First-principles data

Sn2Si2S2Te5Se, sheet | PBEsol (remark: doubtful) | work function 5.06 eV
Ti2CN (010) (Pmmn, No. 59), 4.2 Å film | PBE | work function 3.09 eV
GeSi4C (11-20) (P3m1, No. 156), 5.5 Å film | PBE | work function 4.84 eV
CoTe2 (cobalt ditelluride), (010) film, about 9 Å thick | PBE | work function 4.74 eV
RuNiSi2 (001) (P2_1, No. 4), 4.6 Å film | PBEsol | work function 4.48 eV
CoWP (Pnma), (001) surface, 6.7 Å film | PBE | work function 4.28 eV
HfMo2Si6 (001) (C222, No. 21), 6.5 Å film | PBEsol | work function 4.25 eV
fcc copper (111), 12.6 Å film | PBE+D3 | work function 4.86 eV; vs measured: work function = 4.94 eV (fcc, single crystal, (111) face, photoemission)